Computed values

WC predicts that a sheet of lead selenite (ε_biax = +1.5% in plane) has a hole effective mass mh* harmonically averaged over directions of 2.343 m_e. DFT-PBE predicts that Al₄AsSb₃ (space group Cm) has a hole effective mass mh* harmonically averaged over directions of 0.180 m_e. DFT-r2SCAN predicts that TiZr₂HfO₈ (space group C222) (uniaxial strain ε = -2% along [100]) (remark: doubtful) has a hole effective mass mh* harmonically averaged over directions of 3.115 m_e. optB86b-vdW predicts that scandium aluminate (space group R32) (remark: doubtful) has a hole effective mass mh* harmonically averaged over directions of 1.803 m_e. PBE+D3(BJ) gives high quartz (silica) ((0001)-plane biaxial strain: -2%) (remark: doubtful) a hole effective mass mh* harmonically averaged over directions of 2.250 m_e. DFT-r2SCAN predicts that PbGeSb₂TeSe₄ (space group Cm) (remark: doubtful: the gap is so narrow that the bands may be inverted) has a hole effective mass mh* harmonically averaged over directions of 0.177 m_e. LAK predicts that BiSbAs₂O₁₀ (space group P1̄) ((100)-plane biaxial strain: +2%) has a hole effective mass mh* harmonically averaged over directions of 2.768 m_e. DFT-PBE gives rubidium hexachlorostannate (space group P4/mnc) (in the unit cell of K₂SnCl₆) a hole effective mass mh* harmonically averaged over directions of 1.617 m_e. PBE+D3(BJ) predicts that KLaSn2O6 (space group P4/mmm) (+1.5% uniaxial strain along [001]) (remark: doubtful) has a hole effective mass mh* harmonically averaged over directions of 2.074 m_e. DFT-PBEsol predicts that Zn₅S₄Se (space group R3m) (under uniaxial strain of +1% in the [11̄00] direction, other dimensions fixed) has a hole effective mass mh* harmonically averaged over directions of 0.384 m_e, an E_strained − E_unstrained of 0.498 meV per atom and a σ (uniaxial, tension positive) of 1.133 GPa. mBJ gives SnGe₃Si₂N₈ (space group C2) (remark: doubtful) a hole effective mass mh* harmonically averaged over directions of 1.570 m_e. DFT-PBEsol gives a sheet of MoWSe₄ a hole effective mass mh* harmonically averaged over directions of 0.534 m_e. rSCAN predicts that Al₂In₃P₂As₃ (space group R3m) has a hole effective mass mh* harmonically averaged over directions of 0.209 m_e. r2SCAN+D3(BJ)-ATM predicts that aluminum chloride (space group C2/m) has a hole effective mass mh* harmonically averaged over directions of 1.570 m_e. DFT-PBEsol gives FePdAs2Se2 (space group P21) (at 7.5 GPa) (remark: doubtful) a hole effective mass mh* harmonically averaged over directions of 0.808 m_e. PW91 gives SnSiO₄ (space group P2₁) (remark: doubtful) a hole effective mass mh* harmonically averaged over directions of 5.366 m_e.